Calculated properties

Formula  Method  Remark  Result
amorphous Ge24As7Se40Te29  r2SCAN+rVV10  a learned potential made the glass  harmonic vibrational heat capacity per unit mass at 500 K 0.269 kJ/(kg K); harmonic vibrational heat capacity per unit mass at 600 K 0.270 kJ/(kg K)
non-crystalline Se60Sb22As18  r2SCAN+rVV10  a learned potential made the glass  harmonic vibrational heat capacity per unit mass at 500 K 0.280 kJ/(kg K); harmonic vibrational heat capacity per unit mass at 600 K 0.282 kJ/(kg K)
amorphous In50Ga31W19 oxide  r2SCAN+rVV10  a learned potential made the glass  harmonic vibrational heat capacity per unit mass at 100 K 0.169 kJ/(kg K); harmonic vibrational heat capacity per unit mass at 150 K 0.242 kJ/(kg K); harmonic vibrational heat capacity per unit mass at 200 K 0.297 kJ/(kg K); harmonic vibrational heat capacity per unit mass at 250 K 0.339 kJ/(kg K); harmonic vibrational heat capacity per unit mass at room temperature 0.369 kJ/(kg K); harmonic vibrational heat capacity per unit mass at 400 K 0.410 kJ/(kg K)
non-crystalline Te50S35Si15  r2SCAN+rVV10  a learned potential made the glass; the alloy has partly unmixed  harmonic vibrational heat capacity per unit mass at 100 K 0.201 kJ/(kg K); harmonic vibrational heat capacity per unit mass at 150 K 0.237 kJ/(kg K); harmonic vibrational heat capacity per unit mass at 200 K 0.259 kJ/(kg K); harmonic vibrational heat capacity per unit mass at 250 K 0.274 kJ/(kg K); harmonic vibrational heat capacity per unit mass at room temperature 0.284 kJ/(kg K); harmonic vibrational heat capacity per unit mass at 400 K 0.296 kJ/(kg K)
a-Mo46B34Al20  r2SCAN  a learned potential made the glass  harmonic vibrational heat capacity per unit mass at 500 K 0.428 kJ/(kg K); harmonic vibrational heat capacity per unit mass at 600 K 0.439 kJ/(kg K)
non-crystalline Hf0.56Sc0.33Si0.11O0.73N0.73  r2SCAN+rVV10  a learned potential made the glass  harmonic vibrational heat capacity per unit mass at 100 K 0.129 kJ/(kg K); harmonic vibrational heat capacity per unit mass at 150 K 0.196 kJ/(kg K); harmonic vibrational heat capacity per unit mass at 200 K 0.251 kJ/(kg K); harmonic vibrational heat capacity per unit mass at 250 K 0.292 kJ/(kg K); harmonic vibrational heat capacity per unit mass at room temperature 0.323 kJ/(kg K); harmonic vibrational heat capacity per unit mass at 400 K 0.363 kJ/(kg K)
amorphous Hf68Si32 oxynitride with 22% N  r2SCAN+rVV10  a learned potential made the glass  harmonic vibrational heat capacity per unit mass at 500 K 0.377 kJ/(kg K); harmonic vibrational heat capacity per unit mass at 600 K 0.394 kJ/(kg K)
non-crystalline Bi2O3-PbO-ZnO (molar ratio 46:35:19)  r2SCAN+rVV10  a learned potential made the glass; the cells have voids  harmonic vibrational heat capacity per unit mass at 100 K 0.135 kJ/(kg K); harmonic vibrational heat capacity per unit mass at 150 K 0.174 kJ/(kg K); harmonic vibrational heat capacity per unit mass at 200 K 0.201 kJ/(kg K); harmonic vibrational heat capacity per unit mass at 250 K 0.220 kJ/(kg K); harmonic vibrational heat capacity per unit mass at room temperature 0.233 kJ/(kg K); harmonic vibrational heat capacity per unit mass at 400 K 0.248 kJ/(kg K)